First-principles data

HSE06 hybrid DFT predicts that a Hf atom (bonded to 2 F at 1.92 to 2.14 Å and 4 O at 1.95 to 2.25 Å; bonded to the added F; 0.9 Å into the orthorhombic Hf0.5Zr0.5O2 from the interface) at an O vacancy with added 2 F (charge 0; at the interface) in a stack of orthorhombic Hf0.5Zr0.5O2(100) on amorphous SiO2 (remark: one small model of the interface; the alloy is an ordered stand-in) has an IAO atomic charge of hafnium in the electronic ground state of 1.64 e.